rVV10 gives Mo₂ReSSe₅ in #8 (under biaxial strain of -0.8% in the (001) plane) a density of states N(E) averaged over approximately E_F ± 0.2 eV of 0.492 states/eV per atom, an E_strain of 0.977 meV per atom and a mean in-plane stress σ_∥ (positive = tensile) of -1.118 GPa.
r2SCAN predicts that Ru₃Zn₂Si in #65 has a density of states N(E) averaged over approximately E_F ± 0.2 eV of 0.928 states/eV per atom.
r²SCAN+SOC gives Pt₄Pd₃Si in #139 (strained +1.12% in shear between [110] and [001]) a density of states N(E) averaged over approximately E_F ± 0.2 eV of 0.903 states/eV per atom.
r²SCAN+rVV10 gives Ta2VMnCo2 in C2/m (remark: doubtful) a density of states N(E) averaged over approximately E_F ± 0.2 eV of 0.875 states/eV per atom, a near-E_F spin polarization of -5.01 % and a maximum atom-resolved spin moment of 2.260 Bohr magnetons.
HISS gives TiCu₂Sb in #123 a density of states N(E) averaged over approximately E_F ± 0.2 eV of 0.313 states/eV per atom, a mean Fermi speed of 6.434 10⁵ m/s, a shear modulus (VRH average) of 63.99 GPa, a Young's modulus (Voigt–Reuss–Hill average) of 164.2 GPa, an elastic stiffness c11 of 218.2 GPa and an elastic stiffness c12 of 113.6 GPa.
rVV10 predicts that Ti₂MoNi in #123 has a density of states N(E) averaged over approximately E_F ± 0.2 eV of 0.958 states/eV per atom and a mean Fermi speed of 2.906 10⁵ m/s.
LDA gives Pt2AuCu in P4/mmm a density of states N(E) averaged over approximately E_F ± 0.2 eV of 0.943 states/eV per atom and a mean Fermi speed of 3.857 10⁵ m/s.
MS1 predicts that ZrNi2Si2 in I4/mmm (+1.5% uniaxial strain along [001]) has a density of states N(E) averaged over approximately E_F ± 0.2 eV of 0.576 states/eV per atom, an E_strain of 1.769 meV per atom and a longitudinal stress in uniaxial tension (+) or compression (−) of 2.409 GPa.